RbNa2CuSe2 (I4mm) by DFT (LDA) (remark: doubtful: it includes the strain energy of another functional's geometry) -> E_form -0.80 eV atom⁻¹
BeCd3STe3 (R3m) by TM -> E_form -0.33 eV atom⁻¹
Sr2BiInS5 (Cmc2_1) by DFT-PBEsol -> E_form -1.28 eV atom⁻¹
TiAu4Al3 (P4/mmm) by N12 -> E_form -0.32 eV atom⁻¹
TiPtSSe3 (Pm) by rVV10 -> E_form -0.74 eV atom⁻¹
TiHf (P4/mmm) by DFT-PBEsol -> E_form 0.11 eV atom⁻¹
divanadium nitride (Pnnm) by PET-OMat-S (machine-learned potential) -> E_form -1.01 eV atom⁻¹ [experiment: V2N (P-31m): formation enthalpy = -0.9138 eV/atom (298 K)]
Heusler Zr2TiAl by PET-OMat-S (machine-learned potential) -> E_form -0.15 eV atom⁻¹
SrCu4P2 (R-3m) by DFT-PBEsol -> E_form -0.44 eV atom⁻¹
Pb2FeO2F2 (I4/mmm) by DFT-PBEsol -> E_form -1.50 eV atom⁻¹
Al4PAs3 (P3m1) by DFT-HSE06 (remark: doubtful: it includes the strain energy of another functional's geometry) -> E_form -0.65 eV atom⁻¹
MgYCo4 (F-43m) by PET-OMat-S (machine-learned potential) -> E_form -0.14 eV atom⁻¹
Rb2PtC2 (P-3m1) by DFT-HSE06 -> E_form -0.13 eV atom⁻¹
Sn2SiC3 (Imm2) by PET-OMAD-S (machine-learned potential) -> E_form 0.47 eV atom⁻¹
CsSbO2 (C2/c) by DFT (LDA) (remark: doubtful: it includes the strain energy of another functional's geometry) -> E_form -1.74 eV atom⁻¹
CrMoNi8 (P4/m) by DFT-r2SCAN -> E_form 0.03 eV atom⁻¹